DFT results

r²SCAN+rVV10 gives monoclinic FeVTe4 (space group C2/m) a monolayer thickness between outermost atomic centers of 3.30 Å, a repeat distance per layer in the bulk of 6.48 Å and a shortest interatomic distance between layers of 3.89 Å.